First-principles data

Pb3Sn2S5 (space group R-3m) was studied in HSE, where its volume equals 25.8 Å3/atom. Mo3Ta2Nb (space group Cmm2, No. 35) was studied in SevenNet-l3i5 (machine-learned potential), where its volume equals 17.0 Å3/atom. Al2Pd (space group Fm-3m, No. 225) was studied in GGA-PBEsol, where its volume equals 17.0 Å3/atom. VW3 (space group Immm) was studied in r²SCAN+D3(BJ), where its volume equals 15.0 Å3/atom.